amorphous ternary oxide containing indium and zinc in a mole ratio of 1 to 1, O atom (neighbours Zn at 1.96 Å (which has 4 O), In at 2.03 Å (5 O), In at 2.13 Å (5 O); 2.53 Å from the defect) at an O vacancy (charge +2; the missing O was bonded to 4 In; nearest metals In at 2.1 Å, In at 2.3 Å, In at 2.6 Å, In at 2.7 Å and Zn at 3.0 Å), spectral broadening 1 eV, measured ZnO peak used as the energy calibration standard; LAK with a full core hole on r²SCAN geometries (remark: such values missed their lab check; a learned potential made the glass; includes a lasting rearrangement of the glass); onset of the O K-edge absorption (where the cross-section reaches 0.25 Mb): 530.72 eV; centroid of the O K-edge absorption (over 528 to 548 eV): 538.24 eV; peak energy of the O K-edge absorption (1st of 2 peaks): 536.3 eV; peak energy of the O K-edge absorption (2nd of 2 peaks): 539.9 eV
a-InGaZnO₄, O atom (of those within 4 Å) whose 1s level changes most at an O vacancy (charge 0); LAK with a full core hole on r²SCAN geometries (remark: such values missed their lab check; a learned potential made the glass; some sites may ionize in a larger cell; some sites include a lasting rearrangement of the glass); onset of the O K-edge absorption (where the cross-section reaches 0.25 Mb, with 1 eV broadening, calibrated to ZnO's measured peak, mean over 64 sites): 531.72 eV; onset of the O K-edge absorption (where the cross-section reaches 0.25 Mb, with 1 eV broadening, calibrated to ZnO's measured peak, lowest of 64 sites): 530.59 eV; onset of the O K-edge absorption (where the cross-section reaches 0.25 Mb, with 1 eV broadening, calibrated to ZnO's measured peak, highest of 64 sites): 532.79 eV; scatter (1σ) of the onset of the O K-edge absorption (over 64 sites): 0.49 eV; onset of the O K-edge absorption (where the cross-section reaches 0.25 Mb, with 1 eV broadening, calibrated to ZnO's measured peak, mean over the 3 sites where it's bonded to 2 Ga and 1 Zn): 532.49 eV; onset of the O K-edge absorption (where the cross-section reaches 0.25 Mb, with 1 eV broadening, calibrated to ZnO's measured peak, mean over the 6 sites where it's bonded to 1 Ga and 2 Zn): 531.85 eV
amorphous In-Ga-Zn-O (In:Ga:Zn = 1:1:2), O atom (neighbours Ga at 1.86 Å (which has 4 O), Zn at 1.99 Å (4 O), In at 2.17 Å (4 O), Zn at 2.21 Å (5 O); 3.74 Å from the defect) at an O vacancy (charge 0; the missing O was bonded to 2 In and 2 Zn; nearest metals Zn at 1.7 Å, In at 1.8 Å, In at 2.5 Å, Zn at 2.6 Å and Zn at 3.5 Å), spectral broadening 1 eV, measured ZnO peak used as the energy calibration standard; LAK with a full core hole on r²SCAN geometries (remark: such values missed their lab check; a learned potential made the glass); onset of the O K-edge absorption (where the cross-section reaches 0.25 Mb): 532.21 eV; centroid of the O K-edge absorption (over 528 to 548 eV): 538.49 eV; peak energy of the O K-edge absorption (the only peak): 536.4 eV
amorphous In-Ga-Zn oxide (In:Ga:Zn = 1:3:2), O atom (neighbours Ga at 1.84 Å (which has 4 O), Ga at 1.85 Å (4 O), Zn at 1.97 Å (4 O)), defect-free, quenched sample 2, 1 eV broadening, energy scale calibrated to ZnO's measured peak; LAK with a full core hole on r²SCAN geometries (remark: such values missed their lab check; a learned potential made the glass); onset of the O K-edge absorption (where the cross-section reaches 0.25 Mb): 532.80 eV; centroid of the O K-edge absorption (over 528 to 548 eV): 538.29 eV; peak energy of the O K-edge absorption (1st of 2 peaks): 535.7 eV; peak energy of the O K-edge absorption (2nd of 2 peaks): 538.2 eV
amorphous In-Ga-Zn-O (In:Ga:Zn = 5:1:3), O atom (neighbours Zn at 1.97 Å (which has 4 O), In at 2.11 Å (5 O), In at 2.16 Å (6 O), In at 2.52 Å (6 O)), melt-quench model no. 1, without defects, 1 eV smearing, energy calibration from the experimental ZnO peak position; r²SCAN with a full core hole (remark: such values missed their lab check; a learned potential made the glass); onset of the O K-edge absorption (where the cross-section reaches 0.25 Mb): 531.60 eV; centroid of the O K-edge absorption (over 528 to 548 eV): 538.24 eV; peak energy of the O K-edge absorption (1st of 3 peaks): 533.2 eV; peak energy of the O K-edge absorption (2nd of 3 peaks): 535.6 eV; peak energy of the O K-edge absorption (3rd of 3 peaks): 545.9 eV
amorphous In-Ga-Zn-O (In:Ga:Zn = 3:1:1), O atom (neighbours Zn at 1.99 Å (which has 4 O), In at 2.07 Å (5 O), In at 2.09 Å (5 O)), melt-quench model no. 2, without defects, 1 eV smearing, energy calibration from the experimental ZnO peak position; r²SCAN with a full core hole (remark: such values missed their lab check; a learned potential made the glass); onset of the O K-edge absorption (where the cross-section reaches 0.25 Mb): 530.90 eV; centroid of the O K-edge absorption (over 528 to 548 eV): 538.51 eV; peak energy of the O K-edge absorption (1st of 3 peaks): 533.3 eV; peak energy of the O K-edge absorption (2nd of 3 peaks): 539.0 eV; peak energy of the O K-edge absorption (3rd of 3 peaks): 543.5 eV
amorphous ternary oxide containing indium and gallium in a mole ratio of 1 to 1, O atom (neighbours Ga at 1.90 Å (which has 4 O), Ga at 1.92 Å (5 O), In at 2.07 Å (5 O)), melt-quench model no. 1, without defects, 1 eV smearing, energy calibration from the experimental ZnO peak position; r²SCAN with half a core hole (remark: such values missed their lab check; a learned potential made the glass); onset of the O K-edge absorption (where the cross-section reaches 0.25 Mb): 531.73 eV; centroid of the O K-edge absorption (over 528 to 548 eV): 539.10 eV; peak energy of the O K-edge absorption (1st of 4 peaks): 535.0 eV; peak energy of the O K-edge absorption (2nd of 4 peaks): 538.4 eV; peak energy of the O K-edge absorption (3rd of 4 peaks): 540.9 eV; peak energy of the O K-edge absorption (4th of 4 peaks): 544.4 eV
amorphous In-Ga-Zn-O (In:Ga:Zn = 2:1:1), O atom (neighbours Ga at 1.87 Å (which has 5 O), In at 2.09 Å (4 O), In at 2.19 Å (5 O); 1.52 Å from the defect) at an O vacancy (charge +2; the missing O was bonded to 2 In, 1 Ga and 1 Zn; nearest metals In at 2.1 Å, Zn at 2.4 Å, Ga at 2.4 Å, In at 2.7 Å and In at 3.5 Å), spectral broadening 1 eV, measured ZnO peak used as the energy calibration standard; LAK with a full core hole on r²SCAN geometries (remark: such values missed their lab check; a learned potential made the glass; the structure isn't a minimum in HSE06); onset of the O K-edge absorption (where the cross-section reaches 0.25 Mb): 531.65 eV; centroid of the O K-edge absorption (over 528 to 548 eV): 538.59 eV; peak energy of the O K-edge absorption (1st of 4 peaks): 533.6 eV; peak energy of the O K-edge absorption (2nd of 4 peaks): 537.1 eV; peak energy of the O K-edge absorption (3rd of 4 peaks): 539.2 eV; peak energy of the O K-edge absorption (4th of 4 peaks): 544.4 eV
amorphous In-Ga-Zn-O (In:Ga:Zn = 5:1:6), mean spectrum of 8 random O atoms, melt-quench model no. 4, without defects, 1 eV smearing, energy calibration from the experimental ZnO peak position; LAK with a full core hole on r²SCAN geometries (remark: such values missed their lab check; a learned potential made the glass); onset of the O K-edge absorption (where the cross-section reaches 0.25 Mb): 531.56 eV; centroid of the O K-edge absorption (over 528 to 548 eV): 538.40 eV; peak energy of the O K-edge absorption (1st of 2 peaks): 533.4 eV; peak energy of the O K-edge absorption (2nd of 2 peaks): 535.2 eV
amorphous In-Ga-Zn oxide (In:Ga:Zn = 2:1:2), O atom (neighbours In at 2.08 Å (which has 5 O), In at 2.11 Å (5 O), In at 2.11 Å (6 O)), defect-free, quenched sample 2, 1 eV broadening, energy scale calibrated to ZnO's measured peak; LAK with a full core hole on r²SCAN geometries (remark: such values missed their lab check; a learned potential made the glass); onset of the O K-edge absorption (where the cross-section reaches 0.25 Mb): 531.18 eV; centroid of the O K-edge absorption (over 528 to 548 eV): 538.23 eV; peak energy of the O K-edge absorption (1st of 3 peaks): 533.2 eV; peak energy of the O K-edge absorption (2nd of 3 peaks): 537.3 eV; peak energy of the O K-edge absorption (3rd of 3 peaks): 539.8 eV
amorphous In-Ga oxide (In:Ga = 3:1), O atom (neighbours Ga at 1.90 Å (which has 4 O), In at 2.24 Å (5 O), In at 2.24 Å (6 O), In at 2.30 Å (6 O)), defect-free, quenched sample 2, 1 eV broadening, energy scale calibrated to ZnO's measured peak; LAK with a full core hole on r²SCAN geometries (remark: such values missed their lab check; a learned potential made the glass); onset of the O K-edge absorption (where the cross-section reaches 0.25 Mb): 532.19 eV; centroid of the O K-edge absorption (over 528 to 548 eV): 538.14 eV; peak energy of the O K-edge absorption (1st of 2 peaks): 534.2 eV; peak energy of the O K-edge absorption (2nd of 2 peaks): 539.0 eV
amorphous In-Ga-Zn-O (In:Ga:Zn = 1:3:6), O atom (neighbours Ga at 1.80 Å (which has 4 O), Ga at 1.85 Å (4 O), Zn at 2.06 Å (4 O); 3.22 Å from the defect) at an O vacancy (charge +2; the missing O was bonded to 2 Ga and 1 Zn; nearest metals Ga at 1.8 Å, Zn at 2.0 Å, Ga at 2.7 Å, Zn at 3.0 Å and Zn at 3.5 Å), spectral broadening 1 eV, measured ZnO peak used as the energy calibration standard; r²SCAN with a full core hole (remark: such values missed their lab check; a learned potential made the glass; includes a lasting rearrangement of the glass); onset of the O K-edge absorption (where the cross-section reaches 0.25 Mb): 532.45 eV; centroid of the O K-edge absorption (over 528 to 548 eV): 538.56 eV; peak energy of the O K-edge absorption (1st of 2 peaks): 535.1 eV; peak energy of the O K-edge absorption (2nd of 2 peaks): 536.4 eV
amorphous In-Ga-Zn-O (In:Ga:Zn = 10:1:1), O atom (neighbours In at 2.04 Å (which has 5 O), In at 2.07 Å (6 O), In at 2.14 Å (6 O), In at 2.45 Å (7 O)), no defects, quench no. 4, restructured to lower energy, spectral broadening 1 eV, energy calibration based on the experimental peak position of ZnO; r²SCAN with half a core hole (remark: such values missed their lab check; a learned potential made the glass); onset of the O K-edge absorption (where the cross-section reaches 0.25 Mb): 531.58 eV; centroid of the O K-edge absorption (over 528 to 548 eV): 538.81 eV; peak energy of the O K-edge absorption (1st of 3 peaks): 533.6 eV; peak energy of the O K-edge absorption (2nd of 3 peaks): 538.4 eV; peak energy of the O K-edge absorption (3rd of 3 peaks): 546.1 eV
amorphous ternary oxide containing indium and zinc in a mole ratio of 1 to 3, O atom (of a hydroxyl; neighbours Zn at 2.16 Å (which has 4 O), In at 2.25 Å (5 O), Zn at 2.26 Å (5 O); H at 0.974 Å; 0.97 Å from the defect) at interstitial H (charge +1; as a hydroxyl; nearest metals Zn at 2.2 Å, Zn at 2.3 Å, In at 2.7 Å, In at 2.8 Å and Zn at 2.9 Å), spectral broadening 1 eV, measured ZnO peak used as the energy calibration standard; LAK with a full core hole on r²SCAN geometries (remark: such values missed their lab check; a learned potential made the glass); onset of the O K-edge absorption (where the cross-section reaches 0.25 Mb): 533.28 eV; centroid of the O K-edge absorption (over 528 to 548 eV): 538.81 eV; peak energy of the O K-edge absorption (1st of 2 peaks): 535.8 eV; peak energy of the O K-edge absorption (2nd of 2 peaks): 538.5 eV
amorphous In-Ga-Zn-O (In:Ga:Zn = 1:2:1), O atom (neighbours Ga at 1.82 Å (which has 4 O), Zn at 1.92 Å (4 O), Zn at 1.93 Å (4 O)), no defects, quench no. 2, restructured to lower energy, spectral broadening 1 eV, energy calibration based on the experimental peak position of ZnO; r²SCAN with a full core hole (remark: such values missed their lab check; a learned potential made the glass); onset of the O K-edge absorption (where the cross-section reaches 0.25 Mb): 532.32 eV; centroid of the O K-edge absorption (over 528 to 548 eV): 538.87 eV; peak energy of the O K-edge absorption (1st of 3 peaks): 534.4 eV; peak energy of the O K-edge absorption (2nd of 3 peaks): 537.3 eV; peak energy of the O K-edge absorption (3rd of 3 peaks): 546.3 eV
a-Ga₂O₃, O atom (neighbours Ga at 1.83 Å (which has 4 O), Ga at 1.99 Å (5 O), Ga at 2.09 Å (5 O), Ga at 2.09 Å (5 O)), melt-quench model no. 3, without defects, 1 eV smearing, energy calibration from the experimental ZnO peak position; LAK with a full core hole on r²SCAN geometries (remark: such values missed their lab check; a learned potential made the glass); onset of the O K-edge absorption (where the cross-section reaches 0.25 Mb): 533.07 eV; centroid of the O K-edge absorption (over 528 to 548 eV): 539.07 eV; peak energy of the O K-edge absorption (1st of 2 peaks): 534.8 eV; peak energy of the O K-edge absorption (2nd of 2 peaks): 538.2 eV
amorphous In-Ga-Zn-O (In:Ga:Zn = 1:1:4), O atom (of a hydroxyl; neighbours Zn at 2.01 Å (which has 4 O), Zn at 2.12 Å (4 O), In at 2.14 Å (5 O); H at 1.011 Å; 1.01 Å from the defect) at interstitial H (charge +1; as a hydroxyl; nearest metals Zn at 2.3 Å, Zn at 2.4 Å, Zn at 2.4 Å, In at 2.5 Å and Zn at 2.6 Å), spectral broadening 1 eV, measured ZnO peak used as the energy calibration standard; r²SCAN with half a core hole (remark: such values missed their lab check; a learned potential made the glass; includes a lasting rearrangement of the glass); onset of the O K-edge absorption (where the cross-section reaches 0.25 Mb): 532.97 eV; centroid of the O K-edge absorption (over 528 to 548 eV): 540.29 eV; peak energy of the O K-edge absorption (1st of 2 peaks): 539.8 eV; peak energy of the O K-edge absorption (2nd of 2 peaks): 545.5 eV